Simulation summary

Crystal, Case, Method, Remark, Result
vacuum-separated HfO₂ (111) slab containing 5 cation planes and constructed from the non-centrosymmetric orthorhombic structure (space group Pca2_1), "top and bottom surfaces each losing 1 O per 45 Å² cell and gaining 2 Cl per O lost, polar direction c", LDA on r²SCAN+rVV10 geometries, not checked against measurements; includes the effect of the field from its faces' net charge, "excess energy per surface area (mean of both faces, relative to the crystal and free HCl and H2O at 0 K) 0.989 J/m²; energy relative to the bulk monoclinic (P21/c) phase and free HCl and H2O at 0 K 325.7 meV per cation; energy change from the bare film (per O replaced by 2 Cl, taking up HCl and giving off H2O, negative if favorable) -1.907 eV"
a free-standing (011) film of 8 cation layers cut from polar orthorhombic (Pca21) ZrO2, "polar axis c, with 3 × (O replaced by 2 F) on each face per 38 Å² cell", r²SCAN on r²SCAN+rVV10 geometries, not checked against measurements; includes the effect of the field from its faces' net charge, "excess energy per surface area (mean of both faces, relative to the crystal and free HF and H2O at 0 K) -0.821 J/m²; energy relative to the bulk monoclinic (P21/c) phase and free HF and H2O at 0 K -192.3 meV per cation"